Computed values

When S substituting for Co at the coincidence interface of Si-terminated CoSi2(111) with N-terminated WC-type TaN(0001) (one solute atom per 0.86 nm², matched at 7:12 surface cells, rotated by 10.9°, TaN strained by -2.2% and -2.2%) is calculated with RPBE (remark: not checked against measurements; an idealized interface, with no sites tried inside the TaN; a lower structure may exist; the clean interface may be only metastable), the ΔE_seg for the lowest-energy segregation site, bulk CoSi2 substitutional reference (negative = attractive) is -1.00 eV. We ran RPBE//rev-vdW-DF2 on the loss of one H atom from adsorbed CH3C(C)C(CH2)CH2 to the Ru(10-15) surface, leaving CH3C(C)C(CH)CH2* and H* (remark: not checked against measurements) and found that its reaction energy at infinite separation of the adsorbed species is 0.33 eV. When an In atom (bonded to 5 O; 3.90 Å from the defect) at an O vacancy (charge +2; the missing O was bonded to 2 In and 2 Zn; nearest metals In at 2.0 Å, Zn at 2.4 Å, In at 2.5 Å, Zn at 3.2 Å and Zn at 3.3 Å) in non-crystalline In–Ga–Zn oxide with [In]:[Ga]:[Zn] = 1:1:2 is calculated with r2SCAN (remark: such values missed their lab check, which had only other elements; a learned potential made the glass; includes a lasting rearrangement of the glass), the ¹¹⁵In quadrupolar coupling constant C_Q is -334 MHz and the EFG asymmetry parameter η is 0.29. We ran r2SCAN on r2SCAN+rVV10 geometries on a surface Mo atom (bonded to 10 Mo, and to C and Pt of the adsorbate; level with the adsorbate-free surface's top heavy atom) beside intact adsorbed Pt(MeCp)Me3 on adsorbate-free Mo(110) (coverage 0.89 per nm²) (remark: partly dissociated, with a bond stretched by over 18%) and found that its Bader atomic charge q(Mo) in the electronic ground state is 0.22 e and its Mo Bader charge (core-hole state, incl. hole charge) is -0.23 e. When CH3CH(CH2)CH3/RuAl(100) adlayer system with Al termination (1.07 nm² cell) is calculated with r2SCAN+rVV10//rev-vdW-DF2 (remark: not checked against measurements; a forced packing, past saturation), the E_f per adsorbate at 6.5 nm⁻² (average, referenced to CH4(g) and H2(g)) is 3.33 eV and the E_f per adsorbate at 8.4 nm⁻² (average, referenced to CH4(g) and H2(g)) is 5.33 eV. We ran PBE0-D3(BJ)//ωB97X-D3(BJ) on the gas-phase protolysis Rh(cod)Cp + N2H4 → Rh(NH2NH)(cod) + CpH (cod: 1,5-cyclooctadiene) (remark: the same calculation in ωB97M-V missed its lab check on transition metals' reaction enthalpies) and found that its ΔH of reaction at 298 K is 128.0 kJ mol⁻¹. We ran r2SCAN ΔSCF on HSE06 geometries on a Si atom (bonded to 2 O at 1.60 to 1.62 Å, 1 N at 1.72 Å and 1 Si at 2.39 Å; bonded to the added N; 0.6 Å into the Si from the interface) at a regular Si-Si bond with added H and NH2 (charge 0; 0.4 Å into the Si from the interface) in a stack of SiO2 on (001) silicon (model 2) (remark: atoms' shifts narrowly missed their lab check; one small model of the interface; the frozen core made Si's shifts 12% too large in test molecules) and found that its Si 2p binding energy shift with respect to the average in the interior of defect-free silicon is 2.17 eV. We ran r2SCAN+rVV10//rev-vdW-DF2 on Ni(CH3C(CH2)CH3)Cl adsorbed on Al/Ni-terminated NiAl(110) (remark: the same calculation in rev-vdW-DF2 missed its lab check) and found that its E_f (vs. Ni(s), CH4(g), HCl(g), H2(g)) is 1.89 eV. When the band of the antisymmetric C-H stretch of CH3 bonded to N (the highest in wavenumber of 3 such; one mode per cell) at the reacting site after the step O-H* + Hf(NEtMe)4 → O-Hf(NEtMe)3* + HNEtMe on Q³ α-cristobalite SiO2(101) surface (4.9 SiOH nm⁻²) (1.6 nm² cell) is calculated with rev-vdW-DF2 (remark: the product may have lower forms), the average length of the bonds undergoing the stretching vibration is 1.098 Å. When the aqueous half-reaction [SnF2(OH)4]²⁻ + 2 H⁺ + 2 e⁻ ⇌ [SnF2(OH)2]²⁻ + 2 H2O is calculated with ωB97M-V/SMD//B3LYP-D4 with 12 explicit outer waters (remark: the method's mean absolute error on like measurements is 0.19 V), the standard potential E° vs. SHE is -0.04 V. We ran r2SCAN on an O atom (bonded to 1 In and 2 Ga; 2.69 Å from the defect) at interstitial H (charge -1; as a hydroxyl; nearest metals Zn at 2.5 Å, In at 2.7 Å, Ga at 2.8 Å, In at 2.8 Å and In at 3.0 Å) in non-crystalline In–Ga–Zn oxide with [In]:[Ga]:[Zn] = 1:3:2 (remark: such values missed their lab check; a learned potential made the glass; metals trap two of the electrons, and in HSE06 such forms are almost never as stable as charge +1; includes a lasting rearrangement of the glass) and found that its ¹⁷O C_Q is 4.18 MHz and its EFG asymmetry parameter η is 0.60. When ZrRhP (Pnma) (r2SCAN structure, axes b < a < c) is calculated with LAK (remark: its Fermi surface is small, so slight doping could change this greatly), the ballistic-limit conductance per cross-sectional area, current crossing the (111) plane is 0.0438 ×10¹⁵ S/m². When an O atom (bonded to 1 In, 1 Ga and 1 Zn; 3.14 Å from the defect) at interstitial H (charge -1; as H on metal; nearest metals Zn at 1.7 Å, In at 2.2 Å, In at 2.2 Å, Ga at 2.9 Å and In at 3.3 Å) in InGaZnO4 (amorphous, low density, 4.75 g/cm³) is calculated with r2SCAN (remark: not checked against measurements; a learned potential made the glass; usually not the lowest form at this charge; includes a lasting rearrangement of the glass; without the cell's charged background, about 0.2 eV higher per unit of positive charge; with the core hole its sign may differ), the initial-state ΔBE(O 1s) vs. the O mean in the defect-free film is -0.04 eV and the initial-state O 1s core-level binding energy shift relative to the same atom in the defect-free structure is -0.10 eV. We ran HSE06-D3(BJ)//r2SCAN+rVV10 on the reaction AlI* + 2 F* → Al vacancy + AlF2I(g) at a top Al atom (originally bonded to 3 F and 3 O) on F-terminated α-Al2O3(0001) (10.2 F/nm²) (in a rebuilt form of the surface, 1.37 nm² cell) (remark: not checked against measurements; the starting site has a lower form; the surface has many rebuilt forms, and lower ones may exist) and found that its ΔE_des of the etch product is 4.75 eV. When interstitial oxygen near the interface between amorphous HfO2 and the underlying amorphous InGaZnO4 (0.5 Å into the amorphous HfO2 from interface 1, bonded to 1 Hf + 1 O + 1 Zn at charge 0, bonded to 1 Hf + 1 In + 1 Zn at charge -2) is calculated with r2SCAN (remark: one site in one model; shallow levels aren't counted; includes a wider rearrangement of the stack; its depth differs with its charge), the equilibrium trap charge state with EF at Ev of a-InGaZnO4 is 0.00 e and the equilibrium defect charge in the n-type limit, EF = EC of amorphous InGaZnO4 is -2 e. When interstitial F diffusion in iridium(IV) oxide (P42/mnm) is calculated with RPBE on rescaled r2SCAN geometries (remark: not checked against measurements), the Em along [001] (no ZPE) is 0.30 eV and the energy barrier for [001] diffusion with zero-point vibrational energy from r2SCAN is 0.27 eV.